DFT results

When Pd3S8V2 in P-3m1 is calculated with PET-MAD-S 1.6+D3(BJ) (machine-learned potential) (remark: doubtful: it relaxed to a cell whose proportions differ from the given one's by over 8%), the formation energy is -0.66 eV/atom.